Computed values

[r²SCAN+rVV10] OH-terminated amorphous HfO2 (6.7 OH nm⁻²), reaction O-H* + Ru(cymene)(chd) → O-Ru(cymene)(chd·H)* (Ru(cymene)(chd) = (1,3-cyclohexadiene)(p-cymene)ruthenium), in-plane cell area 1.19 nm² (remark: this method missed its lab check on barriers; a lower path may exist; one patch of a glass that a learned potential made): reaction barrier from the adsorbed state = 1.10 eV, transition-state level, with the zero of energy at the separated reactants = -0.34 eV